{"compound": "Ag2TeO3", "space_group": "Cm", "method": "r2SCAN", "calculated least direct gap [eV]": 2.42}